Mg3 O16 Ru1 W4 (space group P-1)
functional: r2SCAN+U
theoretical density: 7.31 g/cm3
formation energy ΔE_cp relative to the most competing phases: 100 meV atom⁻¹

As1 Nd1 O1 Zn1 (space group R-3m)
functional: r²SCAN
atomic volume: 18.8 Å³ per atom

Nb2 Ni4 O9 (space group Pbcn)
functional: r2SCAN+U
crystal elongation from the Wulff construction: 1.17
flatness of the equilibrium crystal habit: 1.04
dominant facet family's share of the equilibrium crystal shape (ECS) area: 30 %
⟨γ⟩_Wulff: 1.31 J m-2
formation energy of a 5 nm nanoparticle: -1.960 eV per atom
sphericity of the equilibrium crystal shape: 0.94

Al1 Au2 Be2 Cu2 Ir2 (space group I4/mmm)
functional: r²SCAN
atomic volume: 12.8 Å³ per atom